First-principles data

surface reaction Rh(cyclo[CH<sub>2</sub>CH<sub>2</sub>CHCHCH<sub>2</sub>CHCHCH])_ads → Rh_ads + cyclo[CH<sub>2</sub>CH<sub>2</sub>CHCHCH<sub>2</sub>CHCHCH]_ads on Rh(111) by optB88-vdW//rev-vdW-DF2 (remark: the same calculation in rev-vdW-DF2 missed its lab check; a much lower path may exist; DFT didn't follow the whole path) => E<sub>TS</sub> − E<sub>IS</sub>, with the adsorbed reactant as initial state 1.21 eV
single W atom on freestanding 1H-MoSe<sub>2</sub> monolayer with two adjacent Se column vacancies (four Se atoms missing) by HSE06+rVV10 on r2SCAN+rVV10 geometries (remark: not checked against measurements; leaving the opening costs more; a lower state that displaces an atom of the sheet isn't counted) => E<sub>b</sub> for penetration through the sheet, from the most stable site 1.03 eV
product complex (PC) for the ligand exchange WCl<sub>5</sub>(g) + AlI<sub>3</sub>(g) → WCl<sub>4</sub>I(g) + AlClI<sub>2</sub>(g), doublet by r2SCAN-D4//ωB97X-D3(BJ) (remark: not checked against measurements; strong spin-orbit coupling is left out) => ΔH_298 with respect to the isolated reactants -109.3 kJ/mol
CN adlayer on the Mo/Si-terminated (110) surface of tetragonal MoSi<sub>2</sub>, 1.25 nm² cell by rev-vdW-DF2 (remark: not checked against measurements; at best metastable in rev-vdW-DF2) => average formation energy per adsorbate at a coverage of 8.0 nm⁻², relative to gas-phase CH<sub>4</sub>, NH<sub>3</sub> and H<sub>2</sub> 2.69 eV
amorphous InZnO_x (In/Zn = 1/2), Zn atom (bonded to 4 O; 2.77 Å from the defect) at interstitial H (charge +1; as a hydroxyl; nearest metals Zn at 2.4 Å, Zn at 2.6 Å, Zn at 2.6 Å, In at 2.7 Å and Zn at 2.8 Å) by r2SCAN (remark: such values missed their lab check; a learned potential made the glass) => ⁶⁷Zn quadrupole coupling constant (C_Q) 29.1 MHz, EFG tensor asymmetry 0.29
polar orthorhombic (Pca21) Hf0.5Zr0.5O2 with Zn on 3.12% of the cation sites and compensating vacancies on 1.56% of the O sites, (001) film at -2% biaxial strain, one quasi-random Zr16Hf15ZnO63 cell, single domain, axis 1 the long one and 3 along the polarization as counted from fluorite by r2SCAN (remark: not checked against measurements) => effective d<sub>33</sub> of a film clamped by its substrate, along the film normal -1.48 pm/V
freestanding (001)-oriented HfO<sub>2</sub> thin film 6 cation layers thick, cut from the ferroelectric orthorhombic Pca2_1 phase, polar axis c, 1×2 cell, with 2 × (OH⁻ added on the positive face and H⁺ added on the negative face), doped with 2 Lu for Hf and 1 O vacancy per 52 Å² cell, dopants in the outermost cation layer at the polarization's negative face by r2SCAN+rVV10 (remark: not checked against measurements; sensitive to the arrangement of H) => doping-induced change in the vacuum level difference (positive polar surface minus negative polar surface) 0.18 eV
interstitial O<sub>2</sub> molecule in In<sub>2</sub>O<sub>3</sub> (amorphous), at a site beside a void where it rests at charge 0 as a triplet O2 molecule, with O bonded to no metal, and O bonded to no metal, Fermi level at the conduction band minimum, against O2 gas by DD-PBE0 (remark: a learned potential made the glass; not checked against measurements, and a related check on crystals missed; without dispersion; one site in one model) => formation energy in charge state 0 1.34 eV, formation energy in charge state -1 0.33 eV, formation energy in charge state -2 -0.24 eV
amorphous Ga<sub>2</sub>O<sub>3</sub> (a-Ga<sub>2</sub>O<sub>3</sub>), Ga atom (with a share of the trapped electrons; neighbours O at 1.84, 1.89 and 1.94 Å; nearest metal Ga at 2.46 Å; 1.8 Å from the defect) at an O vacancy holding one H (charge -1; as H on metal; the missing O was bonded to 3 Ga; nearest metals Ga at 1.3 Å, Ga at 1.8 Å, Ga at 2.5 Å, Ga at 3.0 Å and Ga at 3.1 Å) by HSE06 ΔSCF on r2SCAN geometries (remark: not checked against measurements; a learned potential made the glass; metals trap two of the electrons, and in HSE06 such forms are almost never as stable as charge +1; without the cell's charged background, about 0.2 eV higher per unit of positive charge) => gallium 2p core-level binding energy minus its mean value in the film without defects -0.46 eV
Ruddlesden-Popper Sr3Ti2O7 with 1 Hf for Ti in 2 formula units, stress-free, space group C2 by r2SCAN+rVV10 (remark: not checked against measurements) => O-projected weight of the valence band edge 0.98, Ti contribution to the conduction band minimum 0.95
amorphous GaZnO_x (Ga/Zn = 1/1), Ga atom (neighbours O at 1.78, 1.83, 1.84 and 1.87 Å; nearest metal Ga at 3.00 Å; 4.94 Å from the defect) at an O vacancy holding one H (charge 0; as H on metal; the missing O was bonded to 2 Ga and 2 Zn; nearest metals Zn at 1.9 Å, Ga at 2.1 Å, Ga at 2.1 Å, Zn at 2.3 Å and Zn at 3.2 Å) by LAK on r2SCAN geometries (remark: a learned potential made the glass; this form is never the stable one in HSE06) => s-orbital spin population in the atom's PAW sphere -0.002 electrons, on-site p spin magnetisation within the PAW radius -0.003 electrons, atomic d spin population ρ<sub>d</sub> within the PAW radius 0.000 electrons
HfO<sub>2</sub> on Si(001) with a nitrided SiO<sub>2</sub> interfacial layer, O atom (bonded to 4 Hf at 2.08 to 2.25 Å; 2.2 Å into the amorphous HfO2 from the SiO2/HfO2 interface nearest the channel's lower face) in a stack by PBEsol ΔSCF on HSE06 geometries (remark: atoms' shifts narrowly missed their lab check; one small model of the interface; a final state kept from drawing electrons into an empty level; includes this model's interface dipole) => O 1s core-electron binding-energy shift ΔE<sub>b</sub> against the interior average of the amorphous SiO<sub>2</sub> on the top face of the channel -0.61 eV, initial-state (IS) core-level shift ΔE<sub>IS</sub> of O 1s, with the mean binding energy inside the amorphous SiO<sub>2</sub> on the channel's top face taken as zero 0.47 eV, screening contribution to the O 1s binding-energy shift, referenced to the average inside the amorphous SiO<sub>2</sub> on top of the channel -1.08 eV